r²SCAN+rVV10 on rescaled r²SCAN geometries predicts that the bound He–vacancy pair, with the vacancy on the Nb site, in NbAl<sub>3</sub> (I4/mmm) (helium with 12 Al in its first coordination shell) (remark: not checked against measurements) has a binding energy of interstitial He to the vacancy (positive if they attract, without zero-point energy) of 2.90 eV and a binding energy of interstitial He to the vacancy (positive if they attract, with zero-point energy from r2SCAN) of 2.93 eV.
r²SCAN+rVV10 predicts that a wurtzite Al<sub>0.67</sub>Sc<sub>0.33</sub>N(0001) thin-film capacitor with its top and bottom Mo(110) electrodes shorted together (8 cation planes thick, ordered alloy with zigzag chains of the rarer cation, bcc Mo strained to fit the film, abrupt single-domain model, with Sc in place of all the outermost cations at its top interface, polarized away from the top interface) (remark: not checked against measurements; carriers spilled into the film in r2SCAN+rVV10, so barriers and fields reflect a pinned band edge, not the interface) has a shift of the top interface's electron barrier from the stoichiometric interface's of -1.53 eV.
r²SCAN+rVV10 gives an isolated H adatom on siloxane-terminated α-quartz SiO<sub>2</sub>(0001) a distance to the nearest O atom (at its lowest site) of 2.88 Å, a height above the clean surface's outermost atom (at its lowest site) of 2.32 Å, a Bader charge (at its lowest site) of 0.01 e and a magnitude of its Hirshfeld spin moment (at its lowest site) of 0.94 μB.
ωB97M-V//r²SCAN+rVV10 predicts that the etch step *OH + *OH → *O + H2O(g) (H2O forming from OH and a neighbouring OH; once the site has reacted with 2 HF) on bare monoclinic HfO2(-111) (1.31 nm² cell) (remark: not checked against measurements; other bonds change too; the initial surface may have a lower form; the reference surface relaxed to a lower form) has a reaction energy (to the separated products) of 3.20 eV and a reaction energy (to the separated products, at the best site found) of 1.47 eV.
r²SCAN+rVV10 predicts that one N2 molecule in a-CaMgSi<sub>2</sub>O<sub>6</sub> (at one cell's bottleneck, in a ring of 2 Mg, 4 Si and 6 O atoms, centred 1.74 Å from the nearest atom of the undisturbed glass, closest contact N to Mg 2.38 Å, at the transition state) (remark: a learned potential made the glass; bonds of the glass change) has a harmonic wavenumber of the guest with the glass held still (highest mode) of 2440 cm-1, a harmonic wavenumber of the guest with the glass held still (2nd highest mode) of 340 cm-1, a harmonic wavenumber of the guest with the glass held still (3rd highest mode) of 300 cm-1, a harmonic wavenumber of the guest with the glass held still (4th highest mode) of 270 cm-1 and a harmonic wavenumber of the guest with the glass held still (5th highest mode) of 220 cm-1.
HISS + transition-state theory with a kT/h prefactor gives a near-interface Ge dangling bond with two Si and one Ge back-bonds at SiO<sub>2</sub> on strain-relaxed Si<sub>0.5</sub>Ge<sub>0.5</sub>(001) (1.4 Å into the Si0.5Ge0.5 from interface 1, total charge 0, reaction: Ge-Cl + H2O → Ge-OH + HCl) (remark: one path at one site in one model; more than one step, with one saddle converged; not checked against measurements) a log10 of the zero-point-corrected forward rate per second (at 125 °C) of 3.6 and a log10 of the zero-point-corrected forward rate per second (at 400 °C) of 7.6.
RPBE gives C diffusion along the Σ3 (111)[1-10] symmetric tilt grain boundary in bcc Mo (remark: the same calculation in r2SCAN missed its lab check) an energy of the substitutional C above the most stable state of C there of 1.18 eV and an energy of the interstitial C above the most stable state of C there of 0.00 eV.
HSE06 gives F on O's site next to Ga on Hf's site in HfZrO4 (Pc) (polar orthorhombic phase, Hf and Zr in alternate (001) planes, charge -1, spin 1/2, on the O site with 2 Hf and 1 Zr at a mean 2.11 Å, about C1 symmetry, nucleus: O with 2 Zr at 2.07 to 2.14 Å and 1 Hf at 2.10 Å, 2.77 Å from the atom with the most spin) (remark: this charge is never the stable one) a principal ¹⁷O hyperfine value (smallest in size) of -38.6 MHz, a principal ¹⁷O hyperfine value (middle in size) of -38.6 MHz, a principal ¹⁷O hyperfine value (largest in size) of -49.8 MHz and a core-polarization part of the isotropic ¹⁷O hyperfine coupling of 2.21 MHz.